Calculated properties

DD-PBE0 on r2SCAN+rVV10 geometries gives TiO2 in its rutile form ((110) film strained 50% of the way to the lattice of MoO2, space group Imma) (remark: not checked against measurements) a theoretical band gap E_g of 3.18 eV.